{"formula": "GdSc4Fe5(101)", "sg": "P4/m", "xc": "r²SCAN", "work function Φ [eV]": 3.2}
{"formula": "AuMoN", "sg": "P-31m", "xc": "r²SCAN", "E_form [eV atom⁻¹]": -0.3}
{"formula": "Nb2MoO7", "sg": "C2/c", "xc": "r²SCAN+rVV10", "E_form [eV atom⁻¹]": -2.7}
{"formula": "Li5NbO4", "sg": "Pnma", "xc": "r²SCAN", "calculated Eg^dir [eV]": 1.73}
{"formula": "CaFeScO4", "sg": "P21/c", "xc": "r²SCAN+U", "maximum magnetic moment on an individual atom [Bohr magnetons]": 3.96, "volume magnetization μ0M [T]": 0.00, "lowest energy among non-FM spin configurations, referenced to FM [meV per magnetic atom]": -54}
{"formula": "W7Cr", "sg": "Im-3m", "xc": "revTPSS", "calculated electronic band gap [eV]": 0.0}
{"formula": "CaMnHf2Se6", "sg": "P212121", "xc": "r²SCAN", "remark": "the magnetic order is undecided", "net magnetization [μB per atom]": 0.0}
{"formula": "Y2PtGeRu2O12", "sg": "P312", "xc": "r²SCAN+rVV10", "net magnetization [μB per atom]": 0.0}
{"formula": "MgHf4B6", "sg": "P-6m2", "xc": "r²SCAN", "crystallographic density Dx [g/cc]": 9.92, "crystal binding energy relative to isolated atoms [eV atom⁻¹]": 6.70, "Fermi-level density of states [per eV per atom]": 0.218}
{"formula": "BiGaZrO5", "sg": "P-1", "xc": "r²SCAN+rVV10", "crystallographic density Dx [g/cc]": 7.28, "energy above the convex hull of competing phases [meV per atom]": 16, "crystal binding energy relative to isolated atoms [eV atom⁻¹]": 5.73}
{"formula": "MgHfZn2", "sg": "I4/mmm", "xc": "GGA-PBEsol", "E_form [eV atom⁻¹]": -0.2}
{"formula": "Ni2Mo3O8", "sg": "P63mc", "xc": "r²SCAN+U+rVV10", "calculated Eg^dir [eV]": 2.26}
{"formula": "SrMn(CO3)2", "sg": "P-1", "xc": "r²SCAN+U", "crystallographic density Dx [g/cc]": 3.65, "energy above the convex hull of competing phases [meV per atom]": 33}
{"formula": "K3CrMn2P3", "sg": "Cmme", "xc": "HSE06", "calculated Eg^dir [eV]": 1.07}
{"formula": "HfTe2 (hafnium(IV) telluride)", "sg": "R-3m", "xc": "rev-vdW-DF2", "volume [Å³ per atom]": 31}
{"formula": "TiV2O4", "sg": "P-3m1", "xc": "r²SCAN", "maximum magnetic moment on an individual atom [Bohr magnetons]": 2.19, "volume magnetization μ0M [T]": 0.00, "lowest energy among non-FM spin configurations, referenced to FM [meV per magnetic atom]": -148}